DFT results

We ran rev-vdW-DF2//r2SCAN+rVV10 on the reaction WCl5 → WCl4* + Cl* at a full inhibitor layer of butanethiol (bound by BuSH → C4H9* + S* + ½ H2; 2.7 per nm²) on clean W(110) surface (in-plane cell area 1.48 nm²) (remark: not checked against measurements; the inhibitors move aside, over an unknown barrier; the top may be a constrained point on the way into the layer) and found that its ΔE<sub>TS</sub> (vs. separated reactants) is -0.98 eV. We ran HSE06 on r2SCAN geometries on the coherent twin boundary with (111) as the twin plane in carbon [Fd-3m, No. 227] (10×10²⁰ h⁺/cm³ in the valence band) (remark: not checked against measurements; the cell has little or no gap) and found that its planar fault energy is 132 mJ/m². When cyclo[CCHCHCHCH]_ad + O_ad → cyclo[CCCHCHCH]_ad + OH_ad on the (211) surface of Rh is calculated with optB88-vdW//rev-vdW-DF2 (remark: the same calculation in rev-vdW-DF2 missed its lab check), the barrier height from the separately adsorbed reactants is 1.57 eV. We ran r²SCAN on an O atom (bonded to 2 Ga and 1 Zn; 3.43 Å from the defect) at interstitial H (charge -1; as a hydroxyl; nearest metals Zn at 2.4 Å, Zn at 2.5 Å, In at 2.7 Å, In at 2.8 Å and Ga at 3.2 Å) in a-InGaZnO<sub>4</sub> (cooling rate 270 K/ps) (remark: such values missed their lab check; a learned potential made the glass; metals trap two of the electrons, and in HSE06 such forms are almost never as stable as charge +1) and found that its ¹⁷O QCC (C_Q) is 3.93 MHz and its quadrupolar asymmetry is 0.74. When the reaction O-H* + Ru(EtCp)(dmpd) → O-Ru(EtCp)* + Hdmpd (Ru(EtCp)(dmpd) = (2,4-dimethylpentadienyl)(ethylcyclopentadienyl)ruthenium) on amorphous SiO2 with 4.1 OH per nm² (1.45 nm² cell, gas at 10 Pa) is calculated with transition-state theory on HSE06-D3(BJ)//r2SCAN+rVV10 (remark: r2SCAN+rVV10 missed its lab check on sticking probabilities; an approximate top, which may be no true saddle; one patch of a glass that a learned potential made; the slab has a lower form), the k<sub>B</sub> T² d ln k/dT for the reaction from the adsorbed state at 250 °C is 0.66 eV, the log k (base 10, k in s⁻¹) for the surface reaction from the adsorbed state at 250 °C is 6.4, the log10 of the backward rate constant (s⁻¹) at 250 °C is 10.8 and the log10 of the one-way (forward) rate per site in s⁻¹ at 250 °C, with no reverse reaction is 3.7. When La<sub>Si</sub> in beta-silicon nitride (q = -1, La relaxed off-site to a vacancy–interstitial-like geometry, no electron–phonon scattering, isotropic average) is calculated with PBEsol (partly with r2SCAN force constants) + T-matrix and Boltzmann transport (remark: the same calculation in r2SCAN missed its lab check on dopants that give free carriers; the defect's scattering is probably a little low; rough, as it's largely extrapolated to long waves; this method makes the pure crystal's conductivity far too high), the κ<sub>ph</sub> (T = 300 K, n<sub>def</sub> = 1 × 10²¹ cm⁻³) is 14.0 W m⁻¹ K⁻¹. When gaseous SiCl3(acac) (name: (acetylacetonato)trichlorosilane) is calculated with r2SCAN-D4//ωB97X-D3(BJ) (remark: not checked against measurements), the VIE is 9.06 eV, the adiabatic ionisation potential (AIP) for forming the cation as weakly bound fragments is 8.73 eV, the vertical electron affinity (VEA) is 1.10 eV, the adiabatic electron affinity (EA_a) is 1.70 eV and the vertical photodetachment energy of the anion is 2.08 eV. We ran PBE0-D3(BJ)//ωB97X-D3(BJ) on the gas-phase dissociative electron attachment e⁻ + ZrCp2Me → ZrCp2⁻ + CH3 (remark: not checked against measurements) and found that its thermodynamic energy threshold E<sub>thr</sub> at 0 K is 2.35 eV. We ran r2SCAN on r2SCAN+rVV10 geometries on a C atom (bonded to 2 H, N and C; one of 2 alike) of intact adsorbed trimethyl(pyrrolidino)silane on clean Ru(0001) surface (coverage 0.99 × 10¹⁴ cm⁻²) and found that its ground-state q<sub>Bader</sub>(C) is 0.29 e, its Bader charge on core-ionised C, counting the hole's positive charge is -0.76 e and its extra electrons in the adsorbate's Bader volumes with the core hole relative to the ground state (overestimate of charge transfer) is 0.47. We ran ωB97M-V//PBE0-D3(BJ) on the gas-phase reaction GaMe2(nPr) → GaHMe2 + propene (remark: not checked against measurements) and found that its enthalpy change of the reaction at 298 K is 101.5 kJ/mol, its ΔG<sub>r</sub> at 298 K and 1 bar is 55 kJ/mol, its ΔG<sub>r</sub> at 500 K and 1 bar is 22 kJ/mol and its ΔG<sub>r</sub> at 700 K and 1 bar is -11 kJ/mol. We ran r2SCAN+rVV10//rev-vdW-DF2 on C adatom layer on NiSi(111) terminated by both Ni and Si atoms (slab cell with a surface area of 1.16 nm²) (remark: not checked against measurements; the surface itself rearranges; at best metastable in rev-vdW-DF2) and found that its adsorbate formation energy averaged over the layer, 13.0 nm⁻², with chemical potentials set by CH<sub>4</sub>(g) and H<sub>2</sub>(g) is 2.47 eV. We ran r2SCAN-D4//ωB97X-D3(BJ) on the gas-phase ligand exchange WCl5 + SiH(CH3)3 → WHCl4 + SiCl(CH3)3 (remark: not checked against measurements; strong spin-orbit coupling is left out) and found that its ΔH of reaction at 298 K is -22.9 kJ/mol.